Calculated properties

We ran r2SCAN meta-GGA on a (0001)-oriented surface of ordered V2Ga0.5Al0.5N in P-6m2 (terminated by half a layer of Ga, with V beneath) and found that its E_surf is 2.34 J/m2.